{"formula": "FeSeCl7", "sg": "P1", "xc": "r2SCAN+U+rVV10", "shear modulus [GPa]": 8, "Young's modulus [GPa]": 19}
{"formula": "AgScS2", "sg": "P3m1", "xc": "r²SCAN", "shear modulus [GPa]": 21, "Young's modulus [GPa]": 56}
{"formula": "tetragonal Ag₂CdSnTe₄", "sg": "I4̄2m, no. 121", "xc": "r2SCAN+rVV10", "shear modulus [GPa]": 13, "Young's modulus [GPa]": 35}
{"formula": "rhombohedral CCr₆N₃", "sg": "R3, no. 146", "xc": "r²SCAN", "shear modulus [GPa]": 115, "Young's modulus [GPa]": 286}